[r2SCAN meta-GGA] SrPt2Si2 (P4/nmm): crystallographic density Dx = 9.68 g/cm³, decomposition energy ΔEd (compound minus competing phases) = 29 meV atom⁻¹, E_coh = 5.47 eV/atom, Fermi-level density of states = 0.41 per eV per atom
[r2SCAN+U] SrW₂O₆ (C2/m): crystallographic density Dx = 7.07 g/cm³, decomposition energy ΔEd (compound minus competing phases) = 80 meV atom⁻¹
[r2SCAN meta-GGA] Zr₄Mn₃Fe₃Ni₂ (P-6m2): crystallographic density Dx = 7.32 g/cm³, decomposition energy ΔEd (compound minus competing phases) = 51 meV atom⁻¹, E_coh = 4.85 eV/atom, Fermi-level density of states = 0.71 per eV per atom
[r2SCAN meta-GGA] RuTaO₅ (P2/c): crystallographic density Dx = 7.61 g/cm³, decomposition energy ΔEd (compound minus competing phases) = 21 meV atom⁻¹, E_coh = 6.10 eV/atom